First-principles data

We ran PBE+D3(BJ) on tetradymite-type Sb₂SeTe₂ (shear strain of +1.5% between the [112̄0] and [0001] directions) and found that its min. optical phonon freq. at Γ (imag. as negative) is 47.74 1/cm.
When Al₃As₂Sb (space group P3m1, no. 156) (+0.5% (0001) biaxial strain) is calculated with SevenNet-0+D3(BJ) (machine-learned potential), the min. optical phonon freq. at Γ (imag. as negative) is 27.56 1/cm.